Computed values

Within LAK on r2SCAN geometries, a Zn atom (bonded to 4 O at 1.92 to 2.18 Å) in amorphous indium gallium zinc oxide with an atomic ratio of In:Ga:Zn = 1:3:6 (pristine structure from quench run 6) (remark: such values missed their lab check; a learned potential made the glass) is found to have a quadrupole coupling C_Q of ⁶⁷Zn of 24.8 MHz.
A Zn atom (bonded to 4 O; 3.97 Å from the defect) at an O vacancy holding one H (charge -1; as H on metal; the missing O was bonded to 2 In, 1 Ga and 1 Zn; nearest metals In at 1.8 Å, In at 2.2 Å, Ga at 2.4 Å, Zn at 2.8 Å and Zn at 3.4 Å) in amorphous indium gallium zinc oxide with an atomic ratio of In:Ga:Zn = 2:1:3 was studied in r²SCAN (remark: such values missed their lab check; a learned potential made the glass; it may ionize in a larger cell; metals trap two of the electrons, and in HSE06 such forms are almost never as stable as charge +1; includes a lasting rearrangement of the glass), where its quadrupole coupling C_Q of ⁶⁷Zn equals -21.1 MHz and its field-gradient asymmetry η equals 0.87.
A Zn atom (bonded to 3 O and 1 H; to 3 O without the defect; 1.68 Å from the defect) at interstitial H (charge -1; as H on metal; nearest metals Zn at 1.7 Å, Zn at 1.7 Å, Zn at 2.9 Å, Zn at 3.1 Å and Zn at 3.2 Å) in amorphous In-Zn oxide (In:Zn = 1:5) was studied in LAK on r2SCAN geometries (remark: such values missed their lab check; a learned potential made the glass; usually not the lowest form at this charge), where its quadrupole coupling C_Q of ⁶⁷Zn equals 19.1 MHz.
Within r2SCAN with semicore states, a Zn atom (bonded to 4 O at 1.90 to 2.09 Å) in amorphous Ga-Zn oxide (Ga:Zn = 5:1) (defect-free, quenched sample 6) (remark: such values missed their lab check; a learned potential made the glass) is found to have a quadrupole coupling C_Q of ⁶⁷Zn of 19.0 MHz.